With HSE, we obtain for Bi2In2Se5 in R3m, No. 160 (carriers: holes) a smallest principal hole effective mass (HSE06) of 0.19 m0, a HSE06-calculated hole mass m_h along the highest-mass direction of 0.32 m0, an assured m*_DOS,h (HSE06) of 0.21 m0, a valence-band N_v*K* at the HSE06 level of 0.7, an assured valence-band Fermi surface complexity factor N_v*K* from HSE06 of 0.7 and a minimum same-k energy spacing between the topmost valence band and the next near the valence band maximum in HSE06 of 0.86 eV. With r²SCAN, we obtain for the Mn3Sn(311) surface in Fm-3m, No. 225 a work function Φ of 3.8 eV. Calculations on the magnesium ditantalate(111) surface in Pbcn, No. 60 with r²SCAN yield an E_surf of 1.4 J m⁻². With r²SCAN, we obtain for the Sr3Ag4Ga4(112) surface in Immm, No. 71 (remark: perhaps lowered by a distortion) an E_surf of 0.8 J m⁻². Calculations on orthorhombic perovskite calcium titanium trioxide with PBE0 (remark: without LO-TO splitting) yield a highest-frequency Γ mode without LO–TO splitting of 835 cm-1. Calculations on the (331) surface of Y4MgIr in F-43m with r²SCAN yield an E_surf of 1.1 J m⁻². Calculations on Sc5CO5 in C2/m, No. 12 with linear response in r²SCAN yield a total EPC strength of 0.259. Calculations on the (110) surface of Y3Ga5O12 in Ia-3d with r²SCAN yield an ionization potential (IP) of 5.9 eV. Calculations on CeHf3O8 in P-1, No. 2 with Boltzmann equation in r²SCAN yield a fractional contribution of intermode tunnelling to κ_ph at T = 300 K from the phonon Boltzmann equation in r2SCAN of 18.18 %, a ratio of largest to smallest principal lattice thermal conductivity at 300 K from the phonon Boltzmann equation at the r²SCAN level of 1.36, a smallest eigenvalue of the κ_L tensor at 300 K (r2SCAN-BTE) of 2.75 W/(m·K), a mean ratio of phonon line width to phonon frequency at 300 K (DFT-BTE, r2SCAN) of 2.83 % and a r2SCAN direction-averaged lattice thermal conductivity κ_L at 300 K of 3.28 W/(m·K). With r²SCAN, we obtain for the LaCoNiAs2(201) surface in P4/nmm, No. 129 (without spin polarization) an E_surf of 1.2 J m⁻². With r²SCAN+rVV10, we obtain for CuCd2InSe4 in I-42m a shear modulus G of 18 GPa and a Young's modulus (Y) of 49 GPa. Calculations on RbNaMg3O4 in Cm, No. 8 with r²SCAN yield a shear modulus G of 44 GPa and a Young's modulus (Y) of 113 GPa. Calculations on Hf6C5 in C2/m with r²SCAN yield an electrical resistivity due to phonon scattering at 300 K in the direction of highest conductivity, calculated with r²SCAN of 14.78 uOhm cm, a maximum-to-minimum directional resistivity ratio from the r²SCAN functional of 1.44, a phonon contribution to the resistivity at 77 K (Ziman formula, r2SCAN meta-GGA) of 1.58 uOhm cm, a r2SCAN phonon-limited TCR at 300 K of 0.482 % per K, a r2SCAN Drude scattering time τ at 300 K of 19.4 fs and a Drude plasma frequency calculated with r2SCAN of 3.83 eV. With r²SCAN, we obtain for Nb2Rh5 in Cmmm, No. 65 (spin-orbit: if heavy) a phonon-limited resistivity along the most conductive direction at 300 K of 14.25 uOhm cm, a ρ_max/ρ_min over crystal directions of 3.56, a r2SCAN Ziman electron-phonon resistivity at 77 K, SOC-corrected where applicable of 2.73 uOhm cm, a phonon-limited TCR at 300 K (r2SCAN, including any SOC correction) of 0.369 % per K, an electron transport relaxation time τ_tr at 300 K (Drude model, r2SCAN, incl. any SOC correction) of 13.8 fs and an unscreened plasma frequency (r2SCAN, spin-orbit corrected where applicable) of 4.16 eV. Calculations on YAg3 in I4/mmm, No. 139 with r²SCAN yield a calculated density of 8.50 g cm⁻³, a formation energy with respect to competing phases of 52 meV/atom, a cohesive energy of 3.39 eV/atom and a Fermi-level density of states of 0.50 per eV per atom. Calculations on the BaLaCuTe3(001) surface in Pnma, No. 62 with r²SCAN yield an E_surf of 0.4 J m⁻².